{"formula": "bare Ru(0001) surface", "case": "reaction Hf(NO3)4 → HfN4O12* (with its ring open) at a full inhibitor layer of (dimethylamino)trimethylsilane (bound by SiMe3(NMe2) → SiC5H14N* + ½ H2; 1.9 per nm²), less one molecule per cell,, 1.57 nm² cell, gas at 10 Pa", "xc": "transition-state theory on optB88-vdW//r²SCAN+rVV10", "remark": "not checked against measurements; an upper limit; with estimated vibrations", "lg of the reactive collision probability at the surface at 250 °C": 0.0}
{"formula": "reorganized amorphous InGaZnO4 surface with OH termination after HF adsorption to a coverage of 1.7 nm⁻²", "case": "removal of one surface atom as H2O(g), 1.16 nm² cell", "xc": "rev-vdW-DF2//r²SCAN+rVV10", "remark": "not checked against measurements; a rebuilt layer, which a real surface needn't reach; an upper bound; one patch of a glass that a learned potential made", "lowest removal energy found among the sites, with any ligands supplied by the surface [eV]": 1.91}
{"formula": "Ga2O3 in the amorphous state", "case": "one H2 molecule, at one cell's bottleneck, in a ring of 5 Ga and 5 O atoms, centred 1.68 Å from the nearest atom of the undisturbed glass, closest contact H to O 1.93 Å", "xc": "r²SCAN on r²SCAN+rVV10 geometries", "remark": "not checked against measurements; a learned potential made the glass; bonds of the glass change; for the intact gas, which may also react with the glass", "overall permeation barrier along the optimal minimum-energy path (MEP) through the glass, referenced to the isolated gas species [eV]": 2.22, "energy barrier for diffusion along the easiest path through the glass (highest point minus lowest-energy site) [eV]": 2.03}
{"formula": "Sb-substituted m-phase HfO2 (P21/c) with a Sb cation fraction of 18.8% and a compensating O-vacancy fraction of 4.69%", "case": "stress-free, one quasi-random Hf26Sb6O61 cell", "xc": "DFT-r2SCAN", "remark": "not checked against measurements", "shortest edge length of the pseudo-cubic unit cell [Å]": 5.150, "pseudocubic lattice parameter b_pc, with a_pc ≤ b_pc ≤ c_pc [Å]": 5.203, "max(a_pc, b_pc, c_pc) [Å]": 5.406}
{"formula": "zinc-blende InP", "sg": "F-43m", "case": "Fe on In's site, neutral, 5 unpaired electrons, 1e20 defects/cm³", "xc": "r²SCAN + T-matrix and Boltzmann transport", "remark": "this method missed its lab check; leaves out scattering by the defect's spin or reorientation", "⟨τ_ph-def⁻¹⟩ at 0.5 THz (mass difference only) [ns⁻¹]": 0.013, "⟨τ_ph-def⁻¹⟩ at 1 THz (mass difference only) [ns⁻¹]": 0.26, "⟨τ_ph-def⁻¹⟩ at 1.5 THz (mass difference only) [ns⁻¹]": 2.0, "⟨τ_ph-def⁻¹⟩ at 2 THz (mass difference only) [ns⁻¹]": 12, "⟨τ_ph-def⁻¹⟩ at 3 THz (mass difference only) [ns⁻¹]": 59}
{"formula": "monoclinic hafnium(IV) oxide", "sg": "No. 14", "case": "tellurium atom occupying an oxygen lattice site, on the O site with 4 Hf neighbours at a mean 2.20 Å, net spin 1 μB at charge +5 and 0 μB at charge +4, in a metastable form at charge +4", "xc": "HISS", "remark": "it has rearranged away from the named sites; one charge is never the lowest (negative U); an unsure charge correction; such values missed their lab check", "0 K emission peak width (FWHM) for capture of a CBM electron by the +5 charge state [eV]": 0.47}
{"formula": "Cl atom transfer from adsorbed AlCl3F to the Al-terminated Al3Ta(110) surface, leaving AlCl2F*", "xc": "harmonic transition-state theory on optB88-vdW//rev-vdW-DF2", "remark": "the same calculation in rev-vdW-DF2 missed its lab check on barriers", "log10 of the forward rate constant in s⁻¹ at 200 °C": 12.3, "log10 of the forward rate constant in s⁻¹ at 300 °C": 12.4, "log10 of the forward rate constant in s⁻¹ at 400 °C": 12.4, "log10 of the backward rate constant in site⁻¹ s⁻¹ at 300 °C and unit coverages": 10.7}
{"formula": "gaseous MoPhCl5", "case": "name: pentachloro(phenyl)molybdenum", "xc": "PBE0-D3(BJ)//ωB97X-D3(BJ)", "remark": "not checked against measurements", "first vertical ionization energy [eV]": 8.99, "adiabatic ionization energy (rearranged cation) [eV]": 6.37, "VEA [eV]": 4.00, "adiabatic electron affinity (AEA) [eV]": 4.32, "vertical electron detachment energy of the anion [eV]": 4.49}
{"formula": "α-quartz SiO2(0001) with 9.7 geminal silanols per nm²", "case": "etch step (*O)2Si(OH)2 + HF(g) + NH3(g) → (*O)SiF(OH)2 + *OH + NH3(g) (HF breaking the Si-O back bond, with NH3 as the proton's relay), 1.44 nm² cell", "xc": "ωB97M-V//r²SCAN+rVV10", "remark": "r2SCAN+rVV10 missed its lab check on barriers; a better way to the gas may need less; a lower path may exist", "overall energy barrier, desorption included (largest energy rise from any state to any later state) [eV]": 1.56}
{"formula": "the reaction MoH2(EtCp)* → MoH(EtCp)* + H* on Mo(110)", "xc": "harmonic transition-state theory on rev-vdW-DF2", "remark": "this method missed its lab check on barriers", "log10 of the forward rate constant in s⁻¹ at 200 °C": 10.5, "log10 of the forward rate constant in s⁻¹ at 300 °C": 11.0, "log10 of the forward rate constant in s⁻¹ at 400 °C": 11.3, "log10 of the backward rate constant in site⁻¹ s⁻¹ at 300 °C and unit coverages": 9.5}
{"formula": "bare W(110) surface", "case": "reaction [C5H7O2]* + MoOF4 → F* + [C5H7O2]MoOF3* at a full inhibitor layer of acetylacetone (enol) (bound by Hacac → C5H7O2* + ½ H2; 2.7 per nm²), 1.48 nm² cell, gas at 10 Pa", "xc": "transition-state theory on r²SCAN+rVV10", "remark": "not checked against measurements; an unconfirmed saddle; the adsorbed precursor is ionized, so this holds only at about one per cell; with estimated vibrations", "log10 of the first-order pre-exponential factor for reaction of the adsorbed species in s⁻¹ at 400 °C": 10.7, "log k (base 10, k in s⁻¹) for the surface reaction from the adsorbed state at 400 °C": 6.3}
{"formula": "SiH3CH3 adsorbed on the Si-terminated TiSi(210) surface (b < c < a)", "xc": "detailed balance with unit sticking on optB88-vdW//rev-vdW-DF2", "remark": "the same calculation in rev-vdW-DF2 missed its lab check on binding energies", "log10 of the rate constant for desorption in s⁻¹ at 200 °C": 5.6, "log10 of the rate constant for desorption in s⁻¹ at 300 °C": 7.5, "log10 of the rate constant for desorption in s⁻¹ at 400 °C": 8.8}
{"formula": "substitutional Cl on Ni sites at the Σ3 (112)[1-10] STGB in CsCl-structured NiAl", "case": "1.24 solute atoms per nm²", "xc": "LAK + Landauer transport", "remark": "the same calculation in r2SCAN missed its lab check on pure metals' clean boundaries; may not be converged", "solute-induced increase in specific grain boundary resistance [fΩ m²]": 0.207, "area-normalized resistance [fΩ m²]": 0.512, "average electron reflection coefficient [%]": 34.9, "area-normalised Landauer conductance, G/A [×10¹⁵ S/m²]": 0.6809}
{"formula": "surface-bound Ru(CO)3 on aluminum-terminated RuAl(100)", "xc": "rev-vdW-DF2", "remark": "this method missed its lab check", "energy of formation from Ru(s), CH4(g), H2O(g) and H2(g) [eV]": 3.38}
{"formula": "amorphous Si3N4 with 4.3 NH2 and 4.3 NH per nm²", "case": "reaction [C5H7O2]* + HfCl4 → Cl* + [C5H7O2]HfCl3 at a full inhibitor layer of acetylacetone (enol) (bound by Hacac + NH2* → C5H7O2* + NH3; 3.4 per nm²), 1.16 nm² cell, gas at 10 Pa", "xc": "transition-state theory on optB88-vdW//r²SCAN+rVV10", "remark": "not checked against measurements; its edge-sharing tetrahedra may be unusually reactive; one patch of a glass that a learned potential made; the slab has a lower form; with estimated vibrations", "log10 of the net rate per site in s⁻¹ at 150 °C, for this reaction in the absence of competing ones": -23.6, "log10 of the net rate per site in s⁻¹ at 250 °C, for this reaction in the absence of competing ones": -17.5, "log10 of the net rate per site in s⁻¹ at 350 °C, for this reaction in the absence of competing ones": -14.9}
{"formula": "gas-phase dissociative electron attachment e⁻ + MgCl(OSiMe3) → Mg(OSiMe3)⁻ + Cl", "xc": "ωB97M-V//ωB97X-D3(BJ)", "remark": "not checked against measurements", "thermochemical threshold at 0 K [eV]": 3.39}